ErCu4Al8 (I4/mmm), dilute Sn solute / r2SCAN meta-GGA (remark: it replaces Al) / heat of solution ΔH_sol at the solubility limit: 1.23 eV / solute-induced volume change: 8.8 Å³ per solute atom